Computed values

rhombohedral MgCu2Zn4 (0001) (space group R-3m), film 18.5 angstroms in thickness / r²SCAN / work function 3.90 eV
Zr3TaSe8, P at the Se position (PSe) (site 4 of 4) in a sheet, x_P = 4.17% / PBEsol / work function 5.16 eV
Ca2AuGa (space group Amm2), (010) surface, 8.2 Å film / PBEsol+D3 / work function 3.08 eV
VTlF2, (11-20) film, about 10 Å thick (on the ordered crystal's own axes), with In for the outermost Tl / r²SCAN / work function 3.16 eV
Ru2PtGa3 (space group Cmmm), (100) surface, 8.4 Å film / PBEsol / work function 4.91 eV
tetragonal Ca2MgRh2 (100) (space group P4/mbm), film 10.4 angstroms in thickness / r²SCAN / work function 2.96 eV
rhombohedral NbMo3 (0001) (space group R-3m), film 4.6 angstroms in thickness / optB88-vdW / work function 3.89 eV
tetragonal Ni4Zn (101) (space group I4/m), film 8.9 angstroms in thickness / r²SCAN / work function 4.27 eV
Sc5Sb4S (space group I4/mmm), (100) surface, 4.0 Å film / HSE06 / work function 3.77 eV
orthorhombic ZrIr6Al5 (010) (space group Cmmm), film 12.5 angstroms in thickness / r²SCAN / work function 5.07 eV
SrPtCuAl5 (space group Imm2), (010) surface, 10.9 Å film / r2SCAN+D3(BJ)-ATM+SOC / work function 3.94 eV
orthorhombic Ta2Rh3 (010) (space group Fdd2), film 13.1 angstroms in thickness / r2SCAN+SOC / work function 4.48 eV